Calculated properties

hexagonal ScAgZn$_{4}$ [P6$_{3}$mc] by vdW-DF2 (remark: doubtful) → formation energy referenced to the P63/mmc phases of ScZn$_{2}$ and AgZn$_{2}$ -18.53 meV per atom